Computed values

Q: What does DD-PBE0 on r2SCAN geometries give for an extra Ru atom in organosilicate low-k glass (SiCOH) with one methyl group bonded to each Si (EF at midgap) (remark: not checked against measurements; the glass is a bond-switching model; a higher charge may be more stable; this method may prefer other sites)?
A: The preferred charge state is 1 e.

Q: What does HSE06 on r2SCAN geometries give for Fe on Ga's site at the threading mixed (a+c) dislocation in GaN in P63mc (Burgers vector 1/3⟨11-23⟩, line along [0001], glide plane (1-100), lowest core structure found, one defect per 10.4 Å of line) (remark: not checked against measurements)?
A: The stable q (core site, EF − EV = Eg/2) is 0.00 e, the stable q (bulk site, EF − EV = Eg/2) is 0.00 e, the ε(+1/0) − E_VBM,bulk at the core is 1.09 eV, the ε(0/-1) − E_VBM,bulk at the core is 2.04 eV and the (0/-1) transition level above the bulk valence band maximum for the defect in bulk material is 2.73 eV.